When V6CsSb6 (C2/m, no. 12) is calculated with r2SCAN+rVV10, the E_form is -0.3 eV per atom.
When VBiSr3O8 (R3m, no. 160) is calculated with r²SCAN, the E_form is -2.5 eV per atom.
When Zr4CaO4 (P2/m, no. 10) is calculated with r²SCAN, the E_form is -2.5 eV per atom.
We ran r2SCAN+rVV10 on Th2CsAs3 (P63/mmc, no. 194) and found that its E_form is -1.3 eV per atom.
We ran r2SCAN+D4 on Ge2Si5H2 (Cm) and found that its E_form is 0.0 eV per atom.
We ran r²SCAN on TaTlF8 (P-1, no. 2) and found that its E_form is -2.9 eV per atom.
We ran r²SCAN on GdY6ScSi8O28 (P1) and found that its E_form is -3.5 eV per atom.
When TiCu2O3 (C2/m, no. 12) is calculated with r²SCAN, the E_form is -1.8 eV per atom.
We ran r²SCAN on disilicon dinitride oxide (Aea2, no. 41) and found that its E_form is -1.8 eV per atom. When Si2ON2 (sinoite, Cmc21) is measured, the formation enthalpy is -887.5 kJ/mol (298.15 K).
We ran r2SCAN+rVV10 on Ba4Ti2O9 (P4/nmm, no. 129) and found that its E_form is -3.1 eV per atom.
When silver chloride (Cmcm, no. 63) is calculated with rev-vdW-DF2, the E_form is -0.4 eV per atom. In the lab, AgCl (Fm-3m) shows a formation enthalpy of -127 kJ/mol (298.15 K).
We ran r²SCAN on lithium tetrasilicate (Ccc2, no. 37) and found that its E_form is -2.9 eV per atom.
When BiBO3 (P21/c) is calculated with r²SCAN, the E_form is -1.9 eV per atom.
We ran r2SCAN+rVV10 on tin disulfide (Pnma, no. 62) and found that its E_form is -0.5 eV per atom. As measured, SnS2 (P-3m1) has a formation enthalpy of -154 kJ/mol (298 K).
We ran r²SCAN on NbRhO4 (P-421m, no. 113) and found that its E_form is -2.1 eV per atom.
We ran r2SCAN+D4 on Zr2HfSe6 (P-3m1, no. 164) and found that its E_form is -1.6 eV per atom.